First-principles data

Crystal  Symmetry  Case  Theory  Remark  Result
Al2O3: the α-Al2O3(0001) surface with 2 Cl and 2 H added, structure 41ea66  -  -  DFT (r2SCAN)  -  ΔE vs. initial structure -2.17 eV
BaPtSi3 (barium platinum silicide)  I4mm  -  DFT (r2SCAN)  -  volume 19.7 Å³ per atom
GaAs, doped with 10^18.85 cm⁻³ Be, grown at 1000 °C with anion share 0.15  -  -  Ours   (r²SCAN)  an upper limit  compensating charge density (log10 of the value in cm⁻³) 12
YZr3N5  Cm  -  DFT (r2SCAN)  -  crystal density 5.73 g/cm^3; ΔE vs. competing phases 33 meV atom⁻¹; cohesive energy 6.85 eV per atom
BaPtGa intermetallic  P2_13  -  DFT (PBEsol)  -  total magnetic moment per atom 0.00 μB per atom
CuAlTe2 (copper aluminum telluride)  Cmmm  -  DFT (r2SCAN)  -  total magnetic moment per atom 0.00 μB per atom
Ca2(PO4)I  P21/c  -  DFT (r2SCAN)  -  formation energy from the elements -2.91 eV per atom
B2 YCd  Pm-3m  (111) surface  DFT (PBE)  -  work function φ 3.30 eV
Si: silicon with 2 B added and 3 Si removed, in charge state −2, structure 633730  -  -  DFT (r2SCAN)  -  ΔE vs. initial structure -0.25 eV
rock-salt YTe  Fm-3m  (100) surface  DFT (PBE)  -  surface energy 0.25 J m-2
NdPdSb (neodymium palladium antimonide)  P6_3/mmc  -  DFT (r2SCAN)  -  volume 24.4 Å³ per atom
CoBrCl  Pmm2  -  r²SCAN+rVV10  -  crystal density 3.80 g/cm^3; ΔE vs. competing phases 48 meV atom⁻¹; cohesive energy 3.40 eV per atom
LiAlS2  P3m1  -  DFT (r2SCAN)  -  formation energy from the elements -1.37 eV per atom
zinc-doped GaN containing 32 mol% AlN, with a dopant concentration of 10^15.5 cm⁻³, after growth in 10^−6 bar of hydrogen at 800 °C and anion share 0.9  -  -  VASP (PBEsol with hybrid band edges)  hydrogen from H2 or its compound with the anion, whichever gives it the lower chemical potential  EA − EV 1.02 eV
Si, doped with 10^20 cm⁻³ Ga, grown at 1200 °C with 10^−2 bar of hydrogen, annealed at 375 °C  -  -  HSE (25% exact exchange in Si, 33% in Ge)  -  EA − EV 0.0513 eV
lithium-doped ZnTe with a dopant concentration of 10^17.65 cm⁻³, grown at 600 °C and anion share 1  -  -  VASP (PBEsol)  in holes, at the solubility limit  common logarithm of the doping limit per cubic centimetre 20.03